| Compound | Symmetry | Theory | Result |
|---|---|---|---|
| SmBS3 | Pna21 | r2SCAN meta-GGA | lattice thermal conductivity along the a axis at 300 K from the Boltzmann transport equation with r2SCAN 1.67 W/(m·K); lattice contribution to the thermal conductivity along b at 300 K (Boltzmann transport, r2SCAN meta-GGA) 1.33 W/(m·K); c-axis phonon thermal conductivity κph at T = 300 K (Boltzmann transport equation, r²SCAN meta-GGA) 2.09 W/(m·K); phonon MFP at 50% of cumulative κL at 300 K from the Boltzmann transport equation with r2SCAN 27.2 nm; lattice contribution to the thermal conductivity at 300 K (directional average, single isotope per element, r2SCAN + BTE) 1.72 W/(m·K); four-phonon scattering rate of heat-carrying phonons normalized to their total rate at 300 K (Boltzmann equation, r2SCAN functional) 11.0 % |
| monoclinic Gd₂W₃O₁₂ | - | r2SCAN meta-GGA | shear modulus G 37 GPa; E 96 GPa |
| CdGaAsS | R3m, #160 | HSE06 hybrid DFT | calculated lowest direct bandgap 1.35 eV; calculated electronic band gap Eg with SOC included 1.25 eV; mass density 4.99 g/cm³; energy above the convex hull of competing phases 13 meV per atom |
| ZnInAsTe | R3m, #160 | r²SCAN+rVV10 | lattice thermal conductivity along the a axis at 300 K from the Boltzmann transport equation with r2SCAN 13.14 W/(m·K); lattice contribution to the thermal conductivity along b at 300 K (Boltzmann transport, r2SCAN meta-GGA) 13.14 W/(m·K); c-axis phonon thermal conductivity κph at T = 300 K (Boltzmann transport equation, r²SCAN meta-GGA) 10.56 W/(m·K); phonon MFP at 50% of cumulative κL at 300 K from the Boltzmann transport equation with r2SCAN 201.3 nm; lattice contribution to the thermal conductivity at 300 K (directional average, single isotope per element, r2SCAN + BTE) 12.47 W/(m·K); four-phonon scattering rate of heat-carrying phonons normalized to their total rate at 300 K (Boltzmann equation, r2SCAN functional) 15.2 % |
| Ca₃Nb₆O₁₁ | P3̄m1, #164 | HSE06 hybrid DFT | calculated lowest direct bandgap 1.80 eV |
| La₃MgN(210) surface | Pm3̄m, #221 | r2SCAN meta-GGA | E_surf 0.89 J/m^2 |
| La₂NiSi | Amm2, #38 | r²SCAN+rVV10 | cell volume per atom 23.8 Å³ per atom |
| ScMo₂O₆ | P2₁, #4 | r²SCAN+U | calculated VBM–CBM gap 0.92 eV |